Simulation summary

[r2SCAN+rVV10] amorphous SiO₂ with 4.1 Si-CH₃ groups/nm², C atom (in C5H10O2; bonded to 4 C) of reacted tBuCOOH (turned into C6H13O2 (with CH3 from the slab, on Si)), coverage 0.69 × 10¹⁴ cm⁻² (remark: one small patch, and a learned potential made the glass; other products may be lower): minimum bond distance r_min(C–C) = 1.53 angstrom, longest C-C bond distance = 1.55 angstrom, height along the surface normal, measured from the adsorbate-free slab's topmost heavy atom = 1.1 angstrom